formula, symmetry, system, method, remark, result
MnCoSn2, Fm-3m, -, LDA, not the ground state, N(E) within ~0.2 eV of E_F 1.572 states/eV per atom; mean Fermi velocity ⟨v_F⟩ 2.083 10⁵ m/s; spin polarisation in the vicinity of the Fermi level -43.03 %; maximum site-projected spin moment 2.288 μB
RuIr5, "C2/m, No. 12", -, LDA, -, N(E) within ~0.2 eV of E_F 0.840 states/eV per atom
Ni4AgCuSn2, R-3m, +0.75% uniaxial strain along [0001], PBE, -, N(E) within ~0.2 eV of E_F 0.587 states/eV per atom; strain energy E_s 0.502 meV atom⁻¹; σ_uniaxial (tensile > 0) 1.476 GPa
ScPt3B, "Pm-3m, No. 221", lattice fixed to that of ScRh3B, PBE, "doubtful: the average over energy may be far from the value at the Fermi level itself, and can even change the other way", N(E) within ~0.2 eV of E_F 0.635 states/eV per atom
Lu2VCrO6, P4/mmm, -, PBE, -, N(E) within ~0.2 eV of E_F 0.319 states/eV per atom; spin polarisation in the vicinity of the Fermi level 34.08 %; maximum site-projected spin moment 2.542 μB
In2GaTe2Se, "Immm, No. 71", under uniaxial strain of -3% in the [010] direction, PBEsol+D3(BJ), -, N(E) within ~0.2 eV of E_F 0.425 states/eV per atom
antimony, "Pm-3m, No. 221", at a pressure of 4 GPa, PBE+D3(BJ), doubtful, N(E) within ~0.2 eV of E_F 0.446 states/eV per atom
HfZrWN3, P3m1, -, LDA, -, N(E) within ~0.2 eV of E_F 0.419 states/eV per atom
Fe4Co3Pt, "P4/mmm, No. 123", lattice fixed to that of Fe4Co3Ni, LDA, -, N(E) within ~0.2 eV of E_F 1.122 states/eV per atom; spin polarisation in the vicinity of the Fermi level -66.96 %; maximum site-projected spin moment 2.590 μB
FeTaS4, P-6m2, -, PBEsol, -, N(E) within ~0.2 eV of E_F 0.643 states/eV per atom; spin polarisation in the vicinity of the Fermi level -14.88 %; maximum site-projected spin moment 1.419 μB
WCrP2Cl2, "P-6m2, No. 187", at a pressure of 1.5 GPa, rev-vdW-DF2, -, N(E) within ~0.2 eV of E_F 0.821 states/eV per atom
SbAgSn2Al2, "P-6m2, No. 187", at a pressure of 6 GPa, PBE, doubtful, N(E) within ~0.2 eV of E_F 0.340 states/eV per atom